Calculated properties

Q: What does r2SCAN give for orthorhombic ZnTa3N (130) in Cmcm (Zn termination above Ta)?
A: The outward displacement of the outermost Zn atoms relative to the slab centre is 0.22 Å.

Q: What does r2SCAN give for tetragonal FeTa2B2 (201) in P4/mbm (B termination above Ta)?
A: The outward displacement of the outermost B atoms relative to the slab centre is -0.06 Å.

Q: What does r2SCAN give for the (01-1) surface of Mo3S4 in P-1 (ending in S over S and 2 S)?
A: The outward displacement of the outermost S atoms relative to the slab centre is 0.16 Å.

Q: What does HSE06 give for cubic TiBa4P4 (110) in P-43n (Ba (out of BaP) termination above P, Ba, Ba2TiP2, P, Ba, P, BaP, TiP, Ba, BaP and BaP, from the bulk band edges)?
A: The ionization energy is 2.73 eV.

Task: estimate the r2SCAN+rVV10 result for hexagonal HgO (10-10) (O termination above Hg).
Answer: energy of occupied surface states above the valence band maximum 0.22 eV and half the trace of the surface stress tensor (tensile positive) 0.0 N/m

Task: estimate the r2SCAN with HSE06 band edges result for Ho replacing Ba in monoclinic Ti2BaF10 in C2/c (in the growth that favours it most) (remark: further charges may be stable).
Answer: defect formation enthalpy with the Fermi energy at midgap -0.34 eV

Q: What does r2SCAN+rVV10 with HSE06 band edges give for Mg vacancy in Mg2Cd3TeS4 in I-4m2 (in the growth that favours it most) (remark: further charges may be stable)?
A: The defect formation enthalpy with the Fermi energy at midgap is 1.63 eV.

Q: What does r2SCAN with HSE06 band edges give for Ge vacancy in Ag2BeGeS4 in I-4 (remark: further charges may be stable)?
A: The number of unpaired electrons in the +2 charge state is 0.00, the number of unpaired electrons in the 0 charge state is 0.00, the number of unpaired electrons in the -1 charge state is 1, the number of unpaired electrons in the -2 charge state is 0.00 and the number of unpaired electrons in the -4 charge state is 0.00.